{"formula": "Rh(acac)(cod) adsorbed on Rh(211) precovered with 11.2 B per nm²", "case": "1.78 nm² cell, acac: acetylacetonate, cod: 1,5-cyclooctadiene", "xc": "rev-vdW-DF2", "remark": "this method missed its lab check on clean surfaces; the surface itself rearranges", "adsorption energy (negative if bound) [eV]": -2.99}
{"formula": "MeSH adsorbed on bare monoclinic HfO2(-111)", "case": "0.76 intact molecules per nm²", "xc": "rev-vdW-DF2//r2SCAN+rVV10", "remark": "not checked against measurements; at best metastable, as a reacted form is lower in r2SCAN+rVV10", "adsorption energy (negative if bound) [eV]": -0.99}
{"formula": "HI adsorbed on (CH3)3CN-precovered Mo(110) with 2.9 (CH3)3CN per nm²", "case": "periodic surface cell of 1.75 square nanometres", "xc": "rev-vdW-DF2", "remark": "this method missed its lab check on clean surfaces", "adsorption energy (negative if bound) [eV]": -0.65}